{"compound": "YSc2Ga6", "space_group": "P6/mmm", "method": "r²SCAN", "resistivity–mean free path product along the worst axis [×10⁻¹⁶ Ω m²]": 16.7}
{"compound": "Ag2 In1 S4 Zn1", "space_group": "I-4", "method": "r²SCAN", "resistivity–mean free path product along the worst axis [×10⁻¹⁶ Ω m²]": 30.6}
{"compound": "Mg5 Pt1", "space_group": "P-62m", "method": "r²SCAN", "resistivity–mean free path product along the worst axis [×10⁻¹⁶ Ω m²]": 11.5}
{"compound": "As1 Cl12 Pu7", "space_group": "R-3", "method": "r²SCAN+U", "resistivity–mean free path product along the worst axis [×10⁻¹⁶ Ω m²]": 578, "degree of transport spin polarisation [%]": 100}
{"compound": "Ni1 Si2 Zr6", "space_group": "P-62m", "method": "r²SCAN", "resistivity–mean free path product along the worst axis [×10⁻¹⁶ Ω m²]": 33.8}
{"compound": "Ti5Ir4Zn", "space_group": "P4/mmm", "method": "r²SCAN", "resistivity–mean free path product along the worst axis [×10⁻¹⁶ Ω m²]": 24.8}
{"compound": "Ga3 Ir2 Sr1", "space_group": "Cmcm", "method": "r²SCAN", "resistivity–mean free path product along the worst axis [×10⁻¹⁶ Ω m²]": 23.1}
{"compound": "Au2 Pt1 Sc1", "space_group": "I-4m2", "method": "r²SCAN", "resistivity–mean free path product along the worst axis [×10⁻¹⁶ Ω m²]": 19.6}
{"compound": "In2 La3 Ru2", "space_group": "Pnma", "method": "r²SCAN", "resistivity–mean free path product along the worst axis [×10⁻¹⁶ Ω m²]": 85.8}
{"compound": "Fe7 Sn8", "space_group": "P2/m", "method": "r²SCAN", "resistivity–mean free path product along the worst axis [×10⁻¹⁶ Ω m²]": 36.2, "degree of transport spin polarisation [%]": 65}
{"compound": "In3 Sn1 Te4", "space_group": "I4/mmm", "method": "r²SCAN+rVV10", "resistivity–mean free path product along the worst axis [×10⁻¹⁶ Ω m²]": 20.2}
{"compound": "Nb1 W1", "space_group": "Cmmm", "method": "r²SCAN", "resistivity–mean free path product along the worst axis [×10⁻¹⁶ Ω m²]": 6.88}